Computed values

formula & space group & functional & colour parameter L* & color coordinate a* & yellowness (b*) & chroma C* \\
\hline
AlZr6Sb2 & P-62m & r²SCAN & 75 & 9 & 5 & 10 \\